First-principles data

With DFT (PBEsol), we obtain for orthorhombic LaPd₄Ga (Cmmm) a bulk modulus of 142 GPa. With r2SCAN meta-GGA, we obtain for tetragonal Cr₁₃CoIr₂ (P4/mmm) (remark: doubtful) a volume of 13.0 Å³ per atom. Calculations on trigonal CdHgZnTe₃ (P3m1) with DFT (PBEsol) yield a lowest optical phonon at the zone centre (negative if imaginary) of 20.42 cm⁻¹. Calculations on rhombohedral Au₄In₃Sn₃Sb₂ (R3m) with DFT (PBEsol) yield a density of states within about 0.4 eV of the Fermi level of 0.431 states/eV per atom.